DFT results

Q: What does r2SCAN+rVV10 give for a (221)-oriented CsCl-type ScPd surface?
A: The surface formation energy is 1.67 J m-2.

Task: estimate the r2SCAN+rVV10 result for boron in an interstitial position in wurtzite MgTe.
Answer: binding energy of an extra boron atom to the host lattice -4.64 eV, volume change on inserting one B atom -1.2 Å³ and total magnetic moment of the cell with one extra B atom relative to the pristine cell 1 μ_B